Calculated properties

A Ga atom (bonded to 5 O at 1.86 to 2.06 Å) in a-GaZnO (Ga:Zn = 5:1) (undefected host, quenched structure no. 7) was studied in r²SCAN with semicore states (remark: such values missed their lab check; a learned potential made the glass), where its quadrupole coupling C_Q of ⁷¹Ga equals -10.6 MHz. TaF4 adsorbed on Al-terminated Al3Ta(110) precovered with 2.9 C2H5 per nm² (1.4 nm² cell) was studied in rev-vdW-DF2, where its shortest bond from adsorbate Ta to surface Ta equals 2.60 Å, its shortest bond from adsorbate Ta to surface Al equals 2.98 Å, its shortest bond from adsorbate F to surface Al equals 1.97 Å and its longest Ta-F bond length within the adsorbate equals 2.03 Å. Within PBEsol on HSE06 geometries, Al_Hf-Al_Zr in HfZrO₄ (space group Pc) (polar orthorhombic phase, Hf and Zr in alternate (001) planes, charge -1, spin 1/2, about C1 symmetry, nucleus: Al with 6 O at 1.90 to 2.16 Å, part of the defect, 4.28 Å from the atom with the most spin) (remark: this charge is never the stable one) is found to have a quadrupole coupling eQVzz/h of ²⁷Al of 3.27 MHz and a net spin on the atom (in its Voronoi cell) of 0.000 electrons. Within r²SCAN, AlSb (F-43m) with Ge replacing 3.12% of the Sb atoms (5.4×10²⁰ cm⁻³) (periodically arranged neutral impurities, cell dimensions from r2SCAN+rVV10 for the undoped crystal, no spin-orbit interaction) (remark: the same calculation in HSE06 missed its lab check) is found to have an optical effective mass of the holes of 0.420 m_e and a unscreened plasma energy of 1.33 eV. Within r²SCAN, H at an interstitial site in amorphous In-Sn oxide (In:Sn = 5:1 at. ratio) (q = -1, hydroxyl site: O coordinated by Sn (2.10 Å), In (2.36 Å), In (2.47 Å), next O 1.57 Å away from H) (remark: a learned potential made the glass; this method's wavenumbers just missed their lab check) is found to have a harmonic O-H stretch wavenumber of 2598 cm-1, a O-H bond length of 1.023 Å and a Bader charge of H of 0.60 e. Cl_O-Hf_Zr in monoclinic ZrO₂ (charge 0, spin 1/2, on the O site with 3 Zr at a mean 2.09 Å, about C1 symmetry, nucleus: Cl with 1 Hf at 2.42 Å, 2 Zr at 2.44 to 2.59 Å and 3 O at 2.65 to 2.70 Å, part of the defect, 2.44 Å from the atom with the most spin) was studied in r²SCAN on HSE06 geometries (remark: the sign means little, as η is near 1), where its quadrupole coupling eQVzz/h of ³⁵Cl equals 9.68 MHz. Within G0W0@ωB97X-D3(BJ)//ωB97X-D3(BJ), gaseous nHexNH2 (name: hexylamine) is found to have a binding energy of occupied level 13 (counted from the highest, with levels of like energy grouped) of 16.4 eV, a binding energy of occupied level 14 (counted from the highest, with levels of like energy grouped) of 16.8 eV, a binding energy of occupied level 15 (counted from the highest, with levels of like energy grouped) of 19.3 eV and a binding energy of occupied level 16 (counted from the highest, with levels of like energy grouped) of 19.5 eV. Within r²SCAN, C on Al's site next to a vacancy of Al in alpha-Al2O3 (space group R-3c) (charge +2, C1 but nearly C3 symmetry, local vibrational mode: the highest of 3) (remark: the ground state's spin is unsure) is found to have a share of the mode's kinetic energy (on the defect's C) of 0.74, a share of the mode's kinetic energy (on an O 1.29 Å from the defect's C, the highest in share of 3 such) of 0.16, a share of the mode's kinetic energy (on an O 1.29 Å from the defect's C, the 2nd highest in share of 3 such) of 0.06, a share of the mode's kinetic energy (on an O 1.29 Å from the defect's C, the 3rd highest in share of 3 such) of 0.03 and an angle of the motion from the c axis (for the defect's C) of 90 degrees. Within r²SCAN, an In atom (bonded to 5 O; 2.62 Å from the defect) at an O vacancy holding two H (charge +2; as one H on metal and a hydroxyl; the missing O was bonded to 3 In; nearest metals In at 1.9 Å, In at 2.2 Å, In at 2.7 Å, In at 3.1 Å and In at 3.3 Å) in a-InZnO (In:Zn = 5:1) (remark: such values missed their lab check, which had only other elements; a learned potential made the glass) is found to have a quadrupole coupling C_Q of ¹¹⁵In of 253 MHz and a field-gradient asymmetry η of 0.44. the intermediate in the aqueous cleavage of the Si-H bond of Si(SiH3)3-H (a cluster model of silicon) by F⁻ (6 further explicit waters, etchant at 1 mol/L, associative path; at this point: adduct) was studied in B3LYP-D4/C-PCM, where its Si-H distance (bond to the leaving group) equals 1.487 Å, its Si-F distance (new bond) equals 1.902 Å and its angle between the new bond and the bond to the leaving group equals 87 degrees. Within r²SCAN-D4/SMD//B3LYP-D4, the aqueous cleavage of the Si-O bond of Si-OH at a bridgehead of the cage Si(OSiH2O)3SiH (a cluster model of SiO2) by water (3 further explicit waters, in pure water, an alternative to the lowest path found, associative path) (remark: this method missed its lab check) is found to have a Gibbs energy barrier at 25 °C (largest rise from the reactants or any minimum reached first) of 74.3 kJ/mol. interstitial oxygen close to the interface of a-HfO₂ on 1L WSe₂ (0.1 Å into the monolayer WSe2 from interface 1, bonded to 1 Hf + 1 Se at charge 0, bonded to 3 Hf at charge -2) was studied in HISS (remark: one site in one model; one charge is only metastable; includes a wider rearrangement of the stack; the defect moves or rebonds away from this site; not converged with the cell's size; its depth differs with its charge; the same calculation in HSE06 missed its lab check), where its transition level above valence band of monolayer WSe2 (0/-2) equals -0.27 eV and its transition level above valence band of monolayer WSe2 (-1/-2) equals -1.39 eV.